When As on N's site next to Fe on Ga's site in wurtzite GaN in P63mc (charge 0, spin 5/2, about C3v symmetry, nucleus: Ga with 4 N at 1.94 to 1.96 Å, 3.22 Å from the atom with the most spin, mean of 6 alike) is calculated with HSE06 (remark: the isotropic part lacks core polarization), the smallest-magnitude principal value of the ⁶⁹Ga hyperfine tensor is 6.19 MHz, the ⁶⁹Ga principal hyperfine coupling constant (second largest in magnitude) is 6.83 MHz and the principal value of A(⁶⁹Ga) with the greatest magnitude is 9.40 MHz.